Simulation summary

When the reaction [C4H9S]* + TiCl4 → Cl* + [C4H9S]TiCl3 at a full inhibitor layer of butanethiol (bound by BuSH + OH* → C4H9S* + H2O; 2.7 per nm²), less one molecule per cell, on amorphous TiO2 with 4.1 OH/nm² (1.46 nm² surface unit cell, gas-phase pressure of 10 Pa) is calculated with transition-state theory on rev-vdW-DF2//r2SCAN+rVV10 (remark: not checked against measurements; in the adsorbed product the ligand only bridges to the surface; no saddle was found; one patch of a glass that a learned potential made; the products lie above the transition state; with estimated vibrations), the log10 of the net rate per site in s⁻¹, ignoring competing reactions (150 °C) is 1.7, the log10 of the net rate per site in s⁻¹, ignoring competing reactions (250 °C) is 4.0 and the log10 of the net rate per site in s⁻¹, ignoring competing reactions (350 °C) is 4.1.
When an O atom (neighbours Zn at 1.99 Å (which has 3 O), Zn at 2.03 Å (4 O), Zn at 2.06 Å (4 O), In at 2.24 Å (6 O); 2.49 Å from the defect) with the most spin in its sphere at interstitial H (charge 0; as H on metal; nearest metals Zn at 1.7 Å, Zn at 1.7 Å, In at 2.8 Å, Zn at 3.0 Å and In at 3.0 Å) in non-crystalline In-Zn oxide of metal composition In:Zn = 1:5 is calculated with HSE06 on r2SCAN geometries (remark: a learned potential made the glass; the structure isn't a minimum in HSE06; this form is never the stable one in HSE06), the net s spin on the atom (in its PAW sphere) is 0.004 electrons and the net p spin on the atom (in its PAW sphere) is 0.270 electrons.
When Se_Ge point defect in unsupported puckered 2D GeSe is calculated with HSE (remark: such values missed their lab check), the transition level above valence band (+2/+1) is -0.25 eV, the transition level below conduction band (+2/+1) is 2.15 eV and the transition level relative to the vacuum level (+2/+1) is -5.36 eV.
We ran r²SCAN on substitutional Ga on the Si site at the (4,2) single Shockley stacking fault on the (0001) plane in hexagonal SiC (No. 186) (6H polytype, Zhdanov stacking sequence running towards the silicon face, in the -1 charge state) (remark: not checked against measurements) and found that its segregation energy (on the site nearest the fault plane, negative if bound, from the side of the polar fault on which the guest's energy is lower) is 0.011 eV and its segregation energy (on the lowest site near the fault, negative if bound, from the side of the polar fault on which the guest's energy is lower) is -0.043 eV.
When the Cd_{Si} defect in diamond cubic Si (charge state 0, S = 1, approximately C_3v symmetry) is calculated with PBEsol on HSE06 geometries (remark: the ground state is unsure), the net spin on all the Cd atoms is 0.19 electrons and the net spin on all the Si atoms is 1.81 electrons.
We ran RPBE//r2SCAN+rVV10 on the removal of one surface atom as H2O(g) on hydroxylated bixbyite Y2O3(111), with 3.1 bridging OH per nm², after adsorbing 4.1 HF per nm² (1.94 nm² cell) (remark: not checked against measurements; an upper bound) and found that its removal energy (at the easiest site found, with any ligands taken from the surface) is 0.74 eV.
When one impact of a neutral 14.3 eV Xe atom on clean Pt(111) (polar angle of incidence 45°, impact parameters of 1.61 Å and 1.20 Å with respect to two first-layer Pt atoms, surface temperature 0 K) is calculated with r2SCAN molecular dynamics (remark: not checked against measurements; one trajectory, not a mean), the number of the slab's bonds left broken is 0.00.
We ran a mean-field microkinetic model on r2SCAN+rVV10//rev-vdW-DF2 (worse than guessing on published processes) on thermal ALD of TiSi2 films on a (021)-oriented, Si-terminated C49-TiSi2 substrate (axes a < c < b) by successive exposures to TiCl4 and Si3H8 (doses: 10 Pa for 2 s then 100 Pa for 10 s, with 5 s purges) (remark: this model missed its lab check; some by-products' volatility is assumed; no growth of TiSi2; that may be false, as this functional puts deposition too far uphill) and found that its net Si growth per cycle (400 °C) is -0.021 atoms/nm² and its net Ti growth per cycle (400 °C) is -0.011 atoms/nm².
When the gas-phase dissociative ionization e⁻ + Ir(OMe) → Ir + OCH3⁺ (rearranged) + 2 e⁻ is calculated with ωB97M-V//ωB97X-D3(BJ) (remark: not checked against measurements), the thermochemical threshold energy at 0 K is 9.96 eV.
We ran HSE06 on r2SCAN geometries on an H atom (of a hydroxyl; nearest O at 0.978 and 2.00 Å; its O has Zn at 1.99 Å (which has 4 O), In at 2.18 Å (6 O), Zn at 2.31 Å (5 O)) at interstitial H (charge +1; as a hydroxyl; nearest metals Zn at 2.3 Å, In at 2.5 Å, Zn at 2.6 Å, Ga at 2.6 Å and Zn at 2.8 Å) in InGaZnO4 in the amorphous state (remark: such values missed their lab check, which had only other elements; a learned potential made the glass) and found that its quadrupole coupling C_Q of ²H is 0.256 MHz and its field-gradient asymmetry η is 0.05.
When a Ga atom (bonded to 4 O at 1.84 to 1.88 Å) in amorphous mixed oxide of indium, gallium and zinc in the atomic proportions 1:3:2 (quenched, defect-free, sample ID 4) is calculated with HSE06 on r2SCAN geometries (remark: such values missed their lab check; a learned potential made the glass), the quadrupole coupling C_Q of ⁷¹Ga is -17.8 MHz.
When an isolated pair of neutral Zn and Pb atoms (lowest electronic state found, spin-unrestricted) is calculated with scalar-relativistic r2SCAN, the expectation value of S² (0.8 Å apart) is 0.00, the expectation value of S² (0.9 Å apart) is 0.00, the expectation value of S² (1 Å apart) is 2.01, the expectation value of S² (1.1 Å apart) is 2.01, the expectation value of S² (1.2 Å apart) is 2.01 and the expectation value of S² (1.3 Å apart) is 2.01.
We ran CCSD(T)//ωB97X-D3(BJ) on dissociative electron ionisation of an isolated SiI2 molecule giving neutral SiI, I⁺ and 2 outgoing electrons (remark: not checked against measurements) and found that its thermochemical threshold energy at 0 K is 13.00 eV.
When H_i near the a-HfO2/a-Al2O3 interface (within amorphous Al2O3, 4.6 Å off interface 2, attached to 1 O in charge state q = +1, to 2 Al in charge state q = -1) is calculated with r²SCAN (remark: one site in one model; a metastable level in HSE06; the same calculation in HSE06 missed its lab check), the transition level above valence band of amorphous HfO2 (+1/0) is 4.32 eV and the transition level above valence band of amorphous HfO2 (0/-1) is 1.58 eV.
We ran RPBE//rev-vdW-DF2 on C2H5 adsorbed on Al/Rh-terminated RhAl(110) (surface cell area 1.01 nm²) (remark: not checked against measurements; a forced packing, past saturation) and found that its mean formation energy per adsorbate (9.9 per nm², against CH4(g) and H2(g)) is 3.39 eV.
We ran a collision-limit estimate on r2SCAN-D4//PBE0-D3(BJ) on the gas-phase reaction SnH3Br → SnH3 + Br (remark: not checked against measurements) and found that its log10 of an upper bound on the high-pressure rate constant in s⁻¹ (200 °C) is -20.0, its log10 of an upper bound on the high-pressure rate constant in s⁻¹ (300 °C) is -13.7 and its log10 of an upper bound on the high-pressure rate constant in s⁻¹ (400 °C) is -9.3.